HSE06 run on InCu₂Ga₃O₆ in C2/m, no. 12 (remark: doubtful: the cell and its end members may not have kept one structure) finished: mixing enthalpy with respect to R3̄m CuGaO₂ and R3̄m InGaO₂ = 113.0 meV per atom